{"formula": "TlCrO2Cl2", "sg": "Pmm2", "case": "sheet, 1 layer", "xc": "rVV10", "largest single-site spin moment (m_max) [μB]": 2.526}
{"formula": "BiBrMnS2", "sg": "C2/m, #12", "case": "(100) surface, 6.2 Å film", "xc": "r²SCAN", "remark": "not the ground state", "largest single-site spin moment (m_max) [μB]": 4.482}
{"formula": "Cd11RuTe12", "sg": "C2", "xc": "GGA-PBEsol", "remark": "doubtful: the moment doesn't fit the electron count, so bands are partly filled on this k-mesh", "largest single-site spin moment (m_max) [μB]": 1.157}
{"formula": "NiPd3", "sg": "P63/mmc, #194", "case": "(0001) surface, 4.4 Å film", "xc": "r²SCAN", "largest single-site spin moment (m_max) [μB]": 1.253}
{"formula": "Tl2CrF6", "sg": "P-3m1", "case": "(10-11) surface, 10.4 Å film", "xc": "HISS", "largest single-site spin moment (m_max) [μB]": 1.756}
{"formula": "CuF3Na", "sg": "Pnma, #62", "case": "(001) surface, 8.1 Å film", "xc": "HSE", "remark": "doubtful: two programs disagree under PBEsol", "largest single-site spin moment (m_max) [μB]": 0.833}
{"formula": "F5GaHf", "sg": "C2/c, #15", "case": "Nb_Hf, 1 in 4", "xc": "HSE", "remark": "doubtful: differences from other cells or methods may come from unequal k-meshes, smearings or other settings", "largest single-site spin moment (m_max) [μB]": 0.544}
{"formula": "MgNiPt2", "sg": "I4/mmm, #139", "case": "(100) surface, 3.9 Å film", "xc": "HSE", "largest single-site spin moment (m_max) [μB]": 1.271}
{"formula": "Cs2MnP2Se6", "sg": "P21/c, #14", "xc": "r²SCAN", "largest single-site spin moment (m_max) [μB]": 4.545}
{"formula": "SnTeS4", "case": "Bi substituting for Sn in a sheet, 1 in 12", "xc": "r²SCAN+rVV10", "largest single-site spin moment (m_max) [μB]": 0.053}
{"formula": "Cl6LiTiTl2", "case": "slab model of the (10-10) surface, about 12 Å thick (on the ordered crystal's own axes)", "xc": "HSE", "largest single-site spin moment (m_max) [μB]": 0.845}
{"formula": "Br2Cl2CuRb2", "sg": "Cmce, #64", "xc": "LAK", "largest single-site spin moment (m_max) [μB]": 0.563}